First-principles data

At the r²SCAN level, Sc5Sn2Bi (I4/mcm) shows a ΔHf of -0.7 eV/atom.